Calculated properties

| Crystal | Case | Method | Remark | ETS − E(gas-phase reactant) [eV] |
|---|---|---|---|---|
| the reaction N2O* → NO* + N* on Rh(111) precovered with 9.9 O per nm² | 1.01 nm² cell | RPBE//rev-vdW-DF2 | the barrier may be far too high, as the path may not begin at the reactant's lowest pose; the layer rearranges into a higher form than its reference, and a lower one may exist; the search may have missed a lower arrangement of the layer; the saddle is mainly another motion than the bond's breaking | 1.95 |